Compound; Symmetry; Case; Theory; Remark; Surface energy [J/m2]; lab value
NbP (110) surface; I41md, no. 109; thickness t = 3.5 Å; PBE; -; 2.08; -
Ge2NbSi2Ti (100) surface; C2, no. 5; thickness t = 6.4 Å; PET-OMat-S (machine-learned potential); -; 1.63; -
PdPt2Co3O6; C2/m; (010) surface, 4.2 Å film; LDA; doubtful: it includes the strain energy of another functional's geometry; 2.26; -
ordered CuIn0.5Ga0.5O2 (10-10) surface; P-3m1, no. 164; thickness t = 8.2 Å; MACE-MPA-0 (machine-learned potential); -; 0.57; -
As2NiO6 (11-20) surface; P-31m, no. 162; thickness t = 7.3 Å; PBE; -; 1.02; -
Mo3Nb2 (001) surface; C2/m, no. 12; thickness t = 13.7 Å; r2SCAN; -; 3.01; -
chalcopyrite CuGaSe2 (110) surface; -; thickness t = 7.9 Å; LDA; doubtful: it includes the strain energy of another functional's geometry; 0.64; -
breithauptite (NiSb); -; (10-10) surface, thickness t = 6.9 Å; r2SCAN; doubtful: it includes the strain energy of another functional's geometry; 0.96; -
w-BN (10-10) surface; P63mc, no. 186; thickness t = 13.2 Å; non-SCC DFTB+LJ (tight binding); -; 1.16; -
BC5Li (010) surface; Amm2, no. 38; thickness t = 15.3 Å; RPBE; doubtful: it includes the strain energy of another functional's geometry; 2.99; -
AgNaO2 (100) surface; C2/m, no. 12; thickness t = 5.6 Å; MACE-MPA-0 (machine-learned potential); -; 0.24; -
rock salt ClCs (001) surface; Fm-3m, no. 225; thickness t = 10.6 Å; rVV10; doubtful: it includes the strain energy of another functional's geometry; 0.17; -
Ni2AsI; P-6m2; (11-20) surface, 3.7 Å film; PBEsol; doubtful: it includes the strain energy of another functional's geometry; 0.30; -
ordered In0.6Al0.4As (100) surface; Imm2, no. 44; thickness t = 4.2 Å; r2SCAN; doubtful: it includes the strain energy of another functional's geometry; 0.55; -
In2O3 (010) surface; Pbcn, no. 60; thickness t = 11.1 Å; SevenNet-0 (machine-learned potential); -; 1.13; -
Ag3Zn; C2/m; (010) surface, 5.7 Å film; LDA; -; 1.35; -
CGeSi2 (11-20) surface; P3m1, no. 156; thickness t = 5.1 Å; PBEsol; -; 0.74; -
hexagonal La2O2S (11-20) surface; -; thickness t = 8.0 Å; PBEsol+D3; doubtful: it includes the strain energy of another functional's geometry; 1.26; -
CW (001) surface; Cmcm, no. 63; thickness t = 5.9 Å; PBEsol; -; 3.56; CW (P-6m2): mean surface energy 2.8 J/m²
ordered In0.5Ga0.5S (100) surface; Pmn21, no. 31; thickness t = 5.7 Å; WC; doubtful: it includes the strain energy of another functional's geometry; 0.70; -
ordered Sc0.5In0.5N (11-20) surface; R-3m, no. 166; thickness t = 9.8 Å; PBEsol; -; 2.15; -
HgLi3; Fm-3m; (110) surface, 9.2 Å film; r2SCAN; doubtful: it includes the strain energy of another functional's geometry; 0.62; -
Pt2GeSi; Pmn21; (100) surface, 5.5 Å film; PBE; -; 1.23; -
CTaV (11-20) surface; P3m1, no. 156; thickness t = 4.5 Å; PBEsol; doubtful: it includes the strain energy of another functional's geometry; 3.62; -